Simulation summary

Ca₉Cl₄Cu₈O₁₆Y (Cmmm, No. 65); r2SCAN+rVV10; net spin moment 0.00 μB per atom
Li3InSe2Cl2 (P-4m2); r2SCAN+rVV10; net spin moment 0.00 μB per atom
Zn(N3)2 (C2); r2SCAN+rVV10; net spin moment 0.00 μB per atom
CsNaLiAlO3 (Cc); PBE0; net spin moment 0.00 μB per atom